o-ZrO2 (Pca2₁, polar), +2% biaxial strain relative to the polar phase's (111) plane, lowest-energy orientation for this phase
functional: r2SCAN+rVV10
volume/cation: 34.68 Å^3
mean biaxial stress (tension positive): 6.2 GPa

W(110) (clean surface), reaction C4H9* → C4H8 + H* at a full inhibitor layer of butanethiol (bound by BuSH → C4H9* + S* + ½ H2; 2.7 per nm²), surface cell area 1.48 nm²
functional: RPBE//r2SCAN+rVV10
remark: r2SCAN+rVV10 missed its lab check on layers' densities and losses
activation energy barrier: 0.37 eV
energy change of reaction, with the products still adsorbed: 0.15 eV
reaction energy ΔE, products fully separated: -0.12 eV
E_des of the gaseous product: -0.27 eV

gaseous P(vinyl)3, name: trivinylphosphine
functional: ωB97M-V//ωB97X-D3(BJ)
remark: not checked against measurements
VIE: 8.26 eV
adiabatic IE: 7.58 eV

magnesium-doped ZrO2, monoclinic P21/c polymorph, 6.25% cation-site substitution, 3.12% of O sites vacant as compensation, fully relaxed Zr30Mg2O62 supercell, one special quasi-random structure
functional: GGA-PBEsol
remark: not checked against measurements
mean optical dielectric constant: 5.13

rutile germanium dioxide, Mo atom occupying a Ge lattice site
functional: G0W0 from r2SCAN + r2SCAN relaxation energies
remark: less sure for a partly filled d or f shell; the host's gap may be too narrow; not converged with the cell's size; not checked against measurements
(2+/+) charge transition level above the VBM: 1.05 eV

a 6-atom Cu cluster on Si(111), with one H on each top Si atom, lowest form found, unreacted with the surface
functional: HSE06+D3(BJ)//r2SCAN+rVV10
remark: the same calculation in r2SCAN+rVV10 missed its lab check; an atom lies within the surface; includes the cost of raising sunken adatoms to the surface; a larger cell may hold a lower, longer shape; rests on an intact structure that is metastable against reacting with the surface
average adatom–adatom binding energy per atom of the cluster, isolated-adatom reference (positive = attractive): 0.53 eV

reaction CH3C(C)CCH3* → CH3C(C)CCH2* + H* on Ru/Si-terminated CsCl-type RuSi(110)
functional: RPBE//rev-vdW-DF2
reaction barrier measured from the adsorbed reactant: 0.94 eV

Sr2Cu2O5 in Pbam, r2SCAN-optimized geometry with lattice parameters c < a < b
functional: LAK
remark: it has a gap, or nearly one, in some functional, so may be no metal
Sharvin conductance per unit area through the (111) plane: 0.106 ×10¹⁵ S/m²

Mo(110) (clean surface), WF6 adsorbed, surface cell area 1.12 nm²
functional: r2SCAN+rVV10
remark: the adsorbed molecule has a nearly broken bond
adsorption energy for molecular (undissociated) adsorption, negative if favorable: -2.85 eV

titanium disilicide in Fddd, C54 cell with b < a < c, fully relaxed shear deformation in the (001)[010] slip system
functional: r2SCAN meta-GGA
strain energy at 21% shear strain: 209.5 meV atom⁻¹

am-SiO2 with a surface F concentration of 4.1 at./nm², Cl atom (bonded to Hf; one of 4 alike) of intact adsorbed HfCl4, coverage = 0.69/nm2
functional: PBEsol ΔSCF on r2SCAN+rVV10 geometries
remark: not checked against measurements; one small patch, and a learned potential made the glass; the surface is metastable, as it has a lower form
Cl 2p3/2 XPS chemical shift referenced to the Cl atom bonded to Hf in the free HfCl4 molecule: -0.77 eV

bilayer of a-SiO2 on top of a-InGaZnO4, interstitial H (charge +1; 1.8 Å into the amorphous SiO2 from the interface; nearest its centre are H at 0.0 Å, O at 1.0 Å and O at 1.8 Å) in a stack
functional: PBEsol on HSE06 geometries
remark: atoms' shifts narrowly missed their lab check; one small model of the interface; includes a wider rearrangement of the stack
defect-induced O 1s core-level binding energy shift (initial-state approximation, single atom at 3.2 Å from the defect centre, highest-valued of 3 groups there): 0.79 eV
defect-induced initial-state O 1s binding-energy shift for one atom 3.4 Å from the defect center (lower-valued of 2 site types at that distance): 0.07 eV
defect-induced O 1s core-level binding energy shift (initial-state approximation, single atom at 3.4 Å from the defect centre, higher-valued of 2 groups there): 0.35 eV
defect-induced initial-state ΔEB(O 1s) for one atom at a distance of 3.5 Å from the defect center: 0.44 eV